monoclinic GeSi2N4 (No. 6) was studied in PBE0, where its theoretical max. energy gap near EF equals 6.069 eV and its theoretical HOMO-LUMO gap equals 6.069 eV.

Within HSE03, V_Si (q = 0) in rhombohedral Ge3Si3N8 (No. 146) (28-atom simulation cell) is found to have a theoretical max. energy gap near EF of 1.774 eV, a theoretical HOMO-LUMO gap of 1.228 eV, a total magnetization of the cell of 4 μ_B and a maximum local spin moment of 0.566 μ_B.

Al substituting for Zn in CdZnSeTe (R3m) (14.3% Al) was studied in DFT-r2SCAN, where its theoretical max. energy gap near EF equals 0.313 eV and its theoretical HOMO-LUMO gap equals 0.000 eV.

F_O (2-fold site) in orthorhombic Au2O3 (gold(III) oxide) (No. 43) (substituted fraction x = 1/18) was studied in DFT-PBEsol, where its theoretical max. energy gap near EF equals 0.557 eV and its theoretical HOMO-LUMO gap equals 0.000 eV.

Within optB88-vdW, IrSbS (Pmn21) is found to have a theoretical max. energy gap near EF of 0.651 eV and a theoretical HOMO-LUMO gap of 0.651 eV.

Ga6Al12P3SiAs14 (P31m) was studied in DFT (LDA) (remark: doubtful), where its theoretical max. energy gap near EF equals 0.660 eV.

Ta substituting for W (site 1 of 4) in W4S7Se (P3m1) (1 in 16) was studied in rev-vdW-DF2, where its theoretical max. energy gap near EF equals 0.481 eV and its theoretical HOMO-LUMO gap equals 0.000 eV.

V_Al (q = 0) in cubic scandium aluminum nitride (ScAl3N4) (No. 221) (32-atom simulation cell) was studied in DFT-PBEsol, where its theoretical max. energy gap near EF equals 2.067 eV and its theoretical HOMO-LUMO gap equals 0.000 eV.